crystal	symmetry	case	functional	electronic density of states near the Fermi level (within about 0.4 eV) [states/eV per atom]
Zr₇C₂N₅	P1̄	point defect P_N (site 1 of 3), 1 out of 10	PBEsol	0.301